## Al1 In1 N1 Sb1 in P$\bar{4}$m2
PBEsol results
lowest optical-branch frequency at the BZ center (negative for an imaginary mode): 23.53 cm^-1

## ordered Mg$_{0.5}$Zn$_{0.5}$Cl$_2$ in C2/m, -0.8% biaxial strain in the (100) plane
PBE+D3(BJ) results
lowest optical-branch frequency at the BZ center (negative for an imaginary mode): 90.77 cm^-1

## anatase TiO2 in I41/amd, +3% biaxial strain in the (001) plane, other dimensions held
r²SCAN results
lowest optical-branch frequency at the BZ center (negative for an imaginary mode): -61.54 cm^-1

## ordered MgS$_{0.5}$Te$_{0.5}$ in P3m1
PBEsol results
lowest optical-branch frequency at the BZ center (negative for an imaginary mode): 59.84 cm^-1

## Al1 As4 B4 N1 in R3m
SevenNet-0 (machine-learned potential) results
lowest optical-branch frequency at the BZ center (negative for an imaginary mode): 66.17 cm^-1

## Bi2 Ga1 In1 O6 in P$\bar{6}$m2
SevenNet-0+D3(BJ) (machine-learned potential) results
lowest optical-branch frequency at the BZ center (negative for an imaginary mode): 48.02 cm^-1

## As1 Cu1 O1 in Pnma
SevenNet-l3i5 (machine-learned potential) results
lowest optical-branch frequency at the BZ center (negative for an imaginary mode): 26.84 cm^-1

## ordered In$_{0.5}$Ga$_{0.5}$P in P3m1
PBE results
lowest optical-branch frequency at the BZ center (negative for an imaginary mode): 61.97 cm^-1

## Al3AsSb2 in P3m1, -3% biaxial strain in the (10-10) plane
PBEsol results
lowest optical-branch frequency at the BZ center (negative for an imaginary mode): 37.57 cm^-1

## hexagonal-diamond Ge, +0.5% uniaxial strain along [11-20]
LDA results
lowest optical-branch frequency at the BZ center (negative for an imaginary mode): 53.35 cm^-1

## NaLaSi4 in Pmmm
PET-OMat-S (machine-learned potential) results
lowest optical-branch frequency at the BZ center (negative for an imaginary mode): -66.52 cm^-1

## ω-Nb in P6/mmm
r²SCAN results
lowest optical-branch frequency at the BZ center (negative for an imaginary mode): -162.5 cm^-1

## Cr2PAs in P-6m2
PBE results
lowest optical-branch frequency at the BZ center (negative for an imaginary mode): 197.6 cm^-1

## Mn2BiBr in P3m1
PET-OMat-S (machine-learned potential) results
remark: doubtful: it relaxed to a cell whose proportions differ from the given one's by over 8%
lowest optical-branch frequency at the BZ center (negative for an imaginary mode): 17.43 cm^-1

## C2 Mo1 Ta1 in P4/mmm
PET-MAD-S 1.6 (machine-learned potential) results
lowest optical-branch frequency at the BZ center (negative for an imaginary mode): -131.9 cm^-1

## ordered ScSe$_{0.75}$S$_{0.25}$ in Pm$\bar{3}$m
PET-OMat-S (machine-learned potential) results
lowest optical-branch frequency at the BZ center (negative for an imaginary mode): -31.73 cm^-1

## MgFeF4 in Cmmm
PET-OMat-S (machine-learned potential) results
lowest optical-branch frequency at the BZ center (negative for an imaginary mode): 63.08 cm^-1

## ordered Hf$_{0.5}$Zr$_{0.5}$ in P$\bar{6}$m2, +2% biaxial strain in the (0001) plane
PBEsol results
lowest optical-branch frequency at the BZ center (negative for an imaginary mode): 84.90 cm^-1

## rhombohedral Sb in R-3m, +1.5% biaxial strain in the (0001) plane
PBEsol results
lowest optical-branch frequency at the BZ center (negative for an imaginary mode): 75.45 cm^-1

## Hf1 O8 Si1 Zr2 in Pmm2
CHGNet 0.3.0 (machine-learned potential) results
lowest optical-branch frequency at the BZ center (negative for an imaginary mode): -233.3 cm^-1

## Fe1 Ga2 La1 O6 in I$\bar{4}$2m
MACE-MPA-0 (machine-learned potential) results
lowest optical-branch frequency at the BZ center (negative for an imaginary mode): -204.3 cm^-1

## Cd1 Mg2 O6 Zn3 in R3, +2.4% uniaxial strain along [0001]
PET-OMat-S (machine-learned potential) results
lowest optical-branch frequency at the BZ center (negative for an imaginary mode): 82.98 cm^-1

## As1 Ga6 P5 in R3
SevenNet-0 (machine-learned potential) results
lowest optical-branch frequency at the BZ center (negative for an imaginary mode): 80.30 cm^-1

## O3 Sb1 Tl3 in R3m
MACE-MPA-0 (machine-learned potential) results
lowest optical-branch frequency at the BZ center (negative for an imaginary mode): -59.64 cm^-1